Simulation summary

* AlAs (aluminum arsenide), at 600 K: DFT-r2SCAN ω at 50% κph accumulation 80 cm⁻¹, ω at 90% κph accumulation 126 cm⁻¹
* SrCa3Hf4O12 (space group Pm): DFT-r2SCAN low-frequency dielectric constant 29.6